[DFT (PBEsol)] In3PAs2 (I-4m2, no. 119), neutral As vacancy, referenced to the elemental phases, 30 atoms per supercell, biaxial ε_∥ = -1.5% in (001): E_form = 2.2 eV
[DFT (PBE)] LaErO3 (P3m1), (11-20) surface, 3.8 Å film: maximum site-projected spin moment = 2.838 Bohr magnetons